| crystal | space group | functional | elastic tensor component C<sub>33</sub> [GPa] | elastic tensor component C<sub>44</sub> [GPa] | isotropic Poisson ratio (VRH) | longitudinal sound speed in the polycrystalline material [km s⁻¹] | polycrystalline transverse sound velocity [km s⁻¹] | Debye temperature derived from elastic moduli [K] |
|---|---|---|---|---|---|---|---|---|
| Hf<sub>3</sub>TiC<sub>4</sub> | P4/mmm, No. 123 | PBEsol | 542.2 | 170.6 | 0.199 | 6.678 | 4.093 | 592.5 |
| YSc<sub>3</sub>Cu<sub>4</sub> | P4/mmm, No. 123 | PBEsol | 134.7 | 42.56 | 0.315 | 5.014 | 2.608 | 335.2 |
| NbPd<sub>6</sub>Sn | P4/mmm, No. 123 | PBEsol | 270.4 | 85.88 | 0.323 | 5.128 | 2.623 | 352.1 |
| Nb<sub>2</sub>PbC | P6<sub>3</sub>/mmc, No. 194 | HSE12 | 245.7 | 91.80 | 0.303 | 5.138 | 2.729 | 358.8 |